{"compound": "process e⁻ + AlCl(NH3) → AlCl⁻ + NH3 (DEA, gas phase)", "method": "ωB97M-V//ωB97X-D3(BJ)", "remark": "not checked against measurements", "minimum energy thermochemically required for the reaction at 0 K [eV]": 0.41}
{"compound": "Si(100)-(2×1), with one Cl on each dimer atom", "system": "etch step (*Si)2(*SiCl)Si• + HBr(g) → (*Si)2(*SiCl)SiBr + H(g) (the dangling bond taking Br from HBr), 1.18 nm² cell", "method": "HSE06-D3(BJ)//r²SCAN+rVV10 with a CCSD(T) cluster correction", "remark": "this method missed its lab check on barriers; semilocal DFT tends to lower or remove radicals' barriers", "activation energy Ea, referenced to the adsorbed state [eV]": 0.78, "apparent activation barrier relative to the separated reactants [eV]": 0.53, "activation energy of the reverse reaction, measured from the adsorbed products [eV]": 0.28, "overall activation barrier including product desorption (maximum energy increase from any state to a subsequent one) [eV]": 0.78}